1. orthorhombic SnHf2SiO8 (Cmmm): DFT-LDA hole effective mass (harmonic mean over directions) 1.814 m0
2. cubic CaLa2Se4 (Fd-3m): r2SCAN meta-GGA (remark: doubtful) hole effective mass (harmonic mean over directions) 1.014 m0
3. tetragonal BiSeO (I4/mmm): PBEsol+D3 hole effective mass (harmonic mean over directions) 0.136 m0, VRH shear modulus G 16.82 GPa, isotropic Young's modulus in the Voigt–Reuss–Hill (VRH) scheme 47.34 GPa, elastic stiffness coefficient c11 143.2 GPa, elastic stiffness coefficient c12 88.76 GPa
4. KRbSiF2Cl4 (Cm): r2SCAN+D3(BJ) (remark: doubtful) hole effective mass (harmonic mean over directions) 1.575 m0
5. monoclinic AgAlSTe (Cc): optB86b-vdW hole effective mass (harmonic mean over directions) 0.345 m0
6. Cs2Mg2AsSb (P4mm): r2SCAN meta-GGA hole effective mass (harmonic mean over directions) 0.612 m0
7. tetragonal Mg2GeSiAs4 (I-4): LAK hole effective mass (harmonic mean over directions) 0.275 m0
8. monoclinic Sr2Lu2Cu2SeS5 (Cm): DFT (PBEsol) hole effective mass (harmonic mean over directions) 0.508 m0, VRH shear modulus G 35.20 GPa, isotropic Young's modulus in the Voigt–Reuss–Hill (VRH) scheme 89.04 GPa, max. Γ phonon freq. (computed cell) 302.6 cm⁻¹, energy relative to the composition-weighted average of SrLuCuSe3 and SrLuCuS3 in their Cmcm forms -2.916 meV/atom, Poisson's ratio (Voigt–Reuss–Hill average) 0.265
9. rhombohedral Mg2CdHg2Te5 (R3m): r2SCAN meta-GGA hole effective mass (harmonic mean over directions) 0.156 m0
10. Zn2ZrO4 (Imma): r2SCAN+D3(BJ) hole effective mass (harmonic mean over directions) 1.413 m0
11. tetragonal magnesium indium telluride (P-42m): BLYP hole effective mass (harmonic mean over directions) 0.292 m0, VRH shear modulus G 11.89 GPa, isotropic Young's modulus in the Voigt–Reuss–Hill (VRH) scheme 29.80 GPa, elastic stiffness coefficient c11 31.41 GPa, elastic stiffness coefficient c12 17.50 GPa
12. tetragonal Cd2MgS2Te (I-4m2): r2SCAN meta-GGA (remark: doubtful) hole effective mass (harmonic mean over directions) 0.568 m0
13. cubic KSrBi (F-43m): DFT-LDA (remark: doubtful) hole effective mass (harmonic mean over directions) 0.954 m0
14. rhombohedral NaAsSe2 (R3m): r2SCAN meta-GGA hole effective mass (harmonic mean over directions) 0.683 m0
15. trigonal LiLuSTe (P3m1): LDA (VWN) hole effective mass (harmonic mean over directions) 0.326 m0
16. tetragonal Al2SnS (I-42d): mTASK hole effective mass (harmonic mean over directions) 1.732 m0
17. trigonal MgBeZn2Te4 (P3m1): r2SCAN meta-GGA hole effective mass (harmonic mean over directions) 0.364 m0
18. trigonal ScAl5N6 (P31m): r2SCAN meta-GGA (remark: doubtful) hole effective mass (harmonic mean over directions) 1.214 m0
19. tetragonal LiZn2GaO4 (I-42m): DFT (PBEsol) hole effective mass (harmonic mean over directions) 0.773 m0, VRH shear modulus G 42.43 GPa, isotropic Young's modulus in the Voigt–Reuss–Hill (VRH) scheme 113.4 GPa, elastic stiffness coefficient c11 140.2 GPa, elastic stiffness coefficient c12 96.12 GPa
20. monoclinic NaCP (Cc): DFT-LDA (remark: doubtful) hole effective mass (harmonic mean over directions) 1.478 m0
21. rhombohedral Sr2CN2O (R-3m): MS1 hole effective mass (harmonic mean over directions) 1.056 m0
22. tetragonal Ba2Ca2SbTe2Cl (I4/mmm): r2SCAN+D4 hole effective mass (harmonic mean over directions) 0.378 m0
23. orthorhombic LiTiNO (Pmmn): r2SCAN meta-GGA (remark: doubtful) hole effective mass (harmonic mean over directions) 0.371 m0
24. monoclinic Hf3Te2SeH3I3 (Cm): r2SCAN+D3(BJ) hole effective mass (harmonic mean over directions) 0.641 m0, max. Γ phonon freq. (computed cell) 1022 cm⁻¹, energy relative to the composition-weighted average of HfTeHI and HfSeHI in their R3m forms 1.355 meV/atom
25. CdLaLuSiO6 (R3): DFT (PBEsol) hole effective mass (harmonic mean over directions) 2.269 m0, VRH shear modulus G 57.85 GPa, isotropic Young's modulus in the Voigt–Reuss–Hill (VRH) scheme 154.4 GPa, elastic stiffness coefficient c11 274.1 GPa, elastic stiffness coefficient c12 137.1 GPa
26. Cu2CdIn2Se3S2 (Cm): r2SCAN meta-GGA (remark: doubtful: the gap is so narrow that the bands may be inverted) hole effective mass (harmonic mean over directions) 0.261 m0
27. Pb3Zn2Te5 (I-4m2): DFT-LDA (remark: doubtful: the gap is so narrow that the bands may be inverted) hole effective mass (harmonic mean over directions) 0.366 m0
28. trigonal RaPbSeO6 (P312): r2SCAN meta-GGA (remark: doubtful) hole effective mass (harmonic mean over directions) 6.369 m0
29. tetragonal Mg4GeSe5 (I4/m): WC hole effective mass (harmonic mean over directions) 0.231 m0
30. monoclinic Na3GaP2O8 (C2/m): r2SCAN meta-GGA hole effective mass (harmonic mean over directions) 1.878 m0
31. orthorhombic LaGaOSe2 (Aem2): DFT (PBEsol) hole effective mass (harmonic mean over directions) 0.455 m0
32. trigonal GeGaAsSe (P3m1): r2SCAN+D3(BJ) hole effective mass (harmonic mean over directions) 0.274 m0